AgGaOS (P21/c) by MS2 (remark: doubtful: it includes the strain energy of another functional's geometry) -> ΔE<sub>f</sub> -0.83 eV per atom
Ag<sub>3</sub>Rh<sub>5</sub> (Pmm2) by PBEsol -> ΔE<sub>f</sub> 0.28 eV per atom
Zn<sub>5</sub>CaAs<sub>4</sub> (P-3m1) by PBEsol -> ΔE<sub>f</sub> -0.33 eV per atom
Mo<sub>2</sub>Ti<sub>3</sub> (R-3m) by r2SCAN+rVV10 (remark: doubtful: it includes the strain energy of another functional's geometry) -> ΔE<sub>f</sub> -0.11 eV per atom